DFT-HSE06 gives AlAsGaN (P222<sub>1</sub>) a density of states within about 0.4 eV of the Fermi level of 0.116 states/eV per atom.
DFT-HSE06 gives a neutral C vacancy (VC) (site 4 of 4) in C<sub>7</sub>NbZr<sub>6</sub> (R-3m) (42 atoms/cell) a density of states within about 0.4 eV of the Fermi level of 0.180 states/eV per atom.
DFT-r2SCAN predicts that the (110) surface of Al2SiSe (I-42d) (4.0 Å film) has an ionization energy of 5.4 eV.
HSEsol gives a free-standing 2D crystal of Bi2O2BrI (#99) (thickness 1 layer) a computed smallest direct gap of 2.824 eV and a hole mass (harmonic mean over directions) of 0.421 m_e.